Calculated properties

At the HISS level, Ni6Pd3Pt (space group No. 8) (Cm ordering, 41% unlike pairs) (remark: doubtful: it includes the strain energy of another functional's geometry) shows an energy relative to the Pm ordering with 54% unlike pairs of -11.57 meV atom⁻¹.

According to r2SCAN+D3(BJ), Hf4S3Se5 (space group No. 6) (Pm ordering, 50% unlike pairs) has an energy relative to the Pm ordering with 54% unlike pairs of 0.635 meV atom⁻¹.